Calculations on monoclinic GaBiSrO5 (C2/c, monoclinic) with r2SCAN yield a VB1–VB2 splitting of 0.10 eV.
With r²SCAN+rVV10, we obtain for monoclinic BiZnCa2As (P2_1/m, monoclinic) a VB1–VB2 splitting of 0.63 eV.
Calculations on ScInS2 (R-3m) with r2SCAN yield a VB1–VB2 splitting of 1.35 eV.
With r²SCAN+rVV10, we obtain for monoclinic Cs2SiTeSeS (C2/m, monoclinic) a VB1–VB2 splitting of 0.13 eV.
With r²SCAN+rVV10, we obtain for tetragonal ZnCdGeSe4 (I-4, tetragonal) a VB1–VB2 splitting of 0.00 eV.
With r²SCAN+rVV10, we obtain for monoclinic VRb2SeS2 (C2/m, monoclinic) a VB1–VB2 splitting of 1.09 eV.
Calculations on orthorhombic RbCs2AsO4 (Imm2, orthorhombic) with r2SCAN yield a VB1–VB2 splitting of 0.00 eV.
With r²SCAN+rVV10, we obtain for monoclinic C2H10AlN (P2_1/c, monoclinic) a VB1–VB2 splitting of 0.09 eV.